Simulation summary

* HfZrTaTe₆ (space group No. 8): SevenNet-0 (machine-learned potential) (remark: doubtful: it includes the strain energy of another functional's geometry) mixing enthalpy with respect to C2/m Hf₂TaTe₆ and C2/m Zr₂TaTe₆ -0.039 meV atom⁻¹